Within r²SCAN+rVV10//rev-vdW-DF2, the elementary step Si3H8(ads) → SiH3SiH2SiH2(ads) + H(ads) on CsCl-structured RuSi(110) terminated by both Ru and Si, at PF3 precoverage of 3.1 nm⁻² (surface cell area 0.97 nm²) (remark: not checked against measurements; an adsorbate has partly split; it may split as it lands) is found to have a reaction energy for separately adsorbed reactants and products of -0.41 eV.
HfNF2* → HfF2* + N* on the Hf/N-terminated HfN(100) surface was studied in optB88-vdW//rev-vdW-DF2 (remark: this method puts whole depositions too far uphill), where its reaction energy for separately adsorbed reactants and products equals 2.17 eV.
Within RPBE//rev-vdW-DF2, SiHF3(a) → SiHF2(a) + F(a) on CoSi2(110)-Co/Si (remark: not checked against measurements) is found to have a reaction energy for separately adsorbed reactants and products of -0.11 eV.
Within optB88-vdW//rev-vdW-DF2, the reaction MoH2Cp2* → MoH2(Cp)* + (Cp)* on Mo/Si-terminated tetragonal MoSi2(110) (remark: this method puts whole depositions too far uphill) is found to have a reaction energy for separately adsorbed reactants and products of -0.13 eV.
Within r²SCAN+rVV10//rev-vdW-DF2, the surface reaction CH3CH2CH2CH2_ads → CH3CH2CH2CH_ads + H_ads on single-crystal Rh(100) (remark: not checked against measurements) is found to have a reaction energy for separately adsorbed reactants and products of -0.43 eV.
Within RPBE//rev-vdW-DF2, the step CCC* → C2* + C* on θ-CuAl2(101) terminated by both Al and Cu (remark: not checked against measurements; the surface itself rearranges) is found to have a reaction energy for separately adsorbed reactants and products of 0.75 eV.
the reaction CO* → C* + O* on Ni-terminated δ-Ni2Si(100) (axes b < a < c) precovered with 5.7 CO per nm² (surface cell area 1.05 nm²) was studied in optB88-vdW//rev-vdW-DF2 (remark: not checked against measurements), where its reaction energy for separately adsorbed reactants and products equals 1.50 eV.
The etch step *OH + *OH → *O + H2O(g) (H2O forming from OH and a neighbouring OH; once the site has reacted with 2 HF) on adsorbate-free hexagonal La2O3(0001) (1.20 nm² surface cell) was studied in RPBE//r²SCAN+rVV10 (remark: not checked against measurements; other bonds change too; the initial surface may have a lower form), where its energy change on reaction to the separated products equals 0.74 eV and its reaction energy to the adsorbed products, before desorption equals 0.37 eV.
The reaction SiH2(NHtBu)2 → SiH2(NHtBu)* + NHtBu* (dissociative adsorption) on bare α-Al2O3(0001) (1.37 nm² supercell) was studied in HSE06-D3(BJ)//r²SCAN+rVV10 (remark: not checked against measurements), where its ΔE from the isolated reactants to the product at the lowest-energy site found equals -3.25 eV.
the conversion of one adsorbed N2H4 to 2 adsorbed NH2 species on the molybdenum (110) surface precovered by N(CH3)2 at an areal density of 4.5 per nm² (surface cell area 1.12 nm²) was studied in rev-vdW-DF2 (remark: not checked against measurements; the layer rearranges into a higher form than its reference, and a lower one may exist), where its reaction energy for separately adsorbed reactants and products equals -2.89 eV.
The reaction Si-Si + H2S → Si-SH + H-Si of one molecule with one Si-Si bond in a-Si:H with C_H = 10 at.% (simulation cell: H12Si108) (attack on Si bonded to 4 Si at one representative 2.41 Å bond, displacing Si bonded to 4 Si at 90°, 107° and 118° to the breaking bond) was studied in r²SCAN on r²SCAN+rVV10 geometries (remark: the same calculation in r2SCAN+rVV10 missed its lab check on reaction energies; a learned potential made the glass; some cells of the glass have a lower form), where its ΔE_rxn (vs. free molecule + empty glass, negative = favourable) equals 0.01 eV.
the dissociation of adsorbed CH3OH to adsorbed CH3 and OH on the Ru(0001) surface with CH2CHCHCH2 preadsorbed at a coverage of 2.0 nm⁻² (surface cell area 1.02 nm²) was studied in optB88-vdW//rev-vdW-DF2 (remark: not checked against measurements), where its reaction energy for separately adsorbed reactants and products equals -0.74 eV.
The reaction Na-O + HF → Na-F + H-O of one molecule with one Na-O bond in Na2Si2O5 glass (at one 2.24 Å bond picked as typical, with the attacked Na bonded to 5 O, and the leaving O to 1 Si and 4 Na at angles of 96°, 99°, 101° and 170° to the bond) was studied in PBE0-D3(BJ) on r²SCAN+rVV10 geometries (remark: the same calculation in r2SCAN+rVV10 missed its lab check on reaction energies; a learned potential made the glass; other bonds change too; the search is unsure in glasses with a metal; the molecule falls apart with no barrier; the attacked bond doesn't fully break), where its ΔE_rxn (vs. free molecule + empty glass, negative = favourable) equals -0.70 eV.
Within r²SCAN+rVV10//rev-vdW-DF2, the reaction BH3* + Cl* → BH2* + HCl* on Ir(111) precovered with 7.8 Cl per nm² (1.03 nm² cell) (remark: not checked against measurements; the layer rearranges into a higher form than its reference, and a lower one may exist; an adsorbed state may be short-lived; the search may have missed a lower arrangement of the layer) is found to have a reaction energy for separately adsorbed reactants and products of 0.17 eV.
Within r²SCAN+rVV10//rev-vdW-DF2, the reaction Mo(NH2)(PF3)3* → Mo(PF3)3* + NH2* on Mo/N-terminated β-Mo2N(001) (remark: this method puts whole depositions too far uphill) is found to have a reaction energy for separately adsorbed reactants and products of 0.64 eV.
The reaction Ca-O + HF → Ca-F + H-O of one molecule with one Ca-O bond in amorphous CaMgSi2O6 (lowest found in a search over such bonds) was studied in rev-vdW-DF2 on r²SCAN+rVV10 geometries (remark: the same calculation in r2SCAN+rVV10 missed its lab check on reaction energies; a learned potential made the glass; the search is unsure in glasses with a metal), where its ΔE_rxn (vs. free molecule + empty glass, negative = favourable) equals -1.57 eV.